DFT results

DFT (r2SCAN) predicts that the lithium bismuth oxide Li₇BiO₆ (R3m) has a formation energy of -1.8 eV atom⁻¹. DFT (PBEsol) predicts that BaRu₂Ga₂ intermetallic (Fddd) has a formation energy of -0.1 eV atom⁻¹.